DFT results

Crystal	Symmetry	Case	Theory	Result
Ta-Rh compound TaRh	P4/nmm	-	r2SCAN meta-GGA	N(E) within ~0.2 eV of EF 0.858 states/eV per atom; average band velocity magnitude at EF 3.874 10⁵ m/s
Mg2La2Cu2Si3Ge	C2	-	HISS	N(E) within ~0.2 eV of EF 0.262 states/eV per atom
SnGe4	Imma	-	r2SCAN meta-GGA	N(E) within ~0.2 eV of EF 0.028 states/eV per atom
TiF	R-3m	at 1.5 GPa	HSE06+D3(BJ)	N(E) within ~0.2 eV of EF 0.208 states/eV per atom; average band velocity magnitude at EF 1.390 10⁵ m/s